[r2SCAN+rVV10] amorphous SiO2 with 4.1 OH/nm², band of the rock of CH3 bonded to C (mixed with the N-C stretch of CH2 bonded to C and N; C-C stretch of CH3 bonded to C; the lower in wavenumber of 2 such; one mode per cell) at the reacting site before the step O-H* + (O)2Hf(NEtMe)2* → (O)3Hf(NEtMe)* + HNEtMe (earlier: Hf(NEtMe)4 binds at O-H and loses NEtMe as HNEtMe, then the grafted group loses NEtMe as HNEtMe to another O-H), 1.5 nm² per periodic cell (remark: such values missed their lab check in r2SCAN+rVV10; one small patch, and a learned potential made the glass): harmonic wavenumber = 885 cm-1, harmonic wavenumber with D in place of H = 719 cm-1
[r2SCAN+rVV10] clean Ru(0001) surface, band of the antisymmetric C-H stretch of CH3 bonded to N (2 modes per cell) at the reacting site before the step SiMe3* → SiMe2* + Me* (earlier: SiMe3(NMe2) dissociates at its bond to NMe2), 1.0 nm² per periodic cell (remark: such values missed their lab check in r2SCAN+rVV10): harmonic wavenumber (intensity-weighted mean) = 3012 cm-1, anharmonic wavenumber (Morse estimate) = 2863 cm-1, harmonic wavenumber with D in place of H = 2233 cm-1